Calculated properties

KCN (C2/m) by r²SCAN => net magnetic moment μ 0.0 μB per atom